Calculated properties

## Ag$_3$In, film with its surfaces parallel to the (111) planes, thickness ≈ 10 Å
PBEsol results
lattice constant a: 5.847 Å
mean distance to the nearest neighbour: 2.899 Å
height between the outermost atoms: 7.666 Å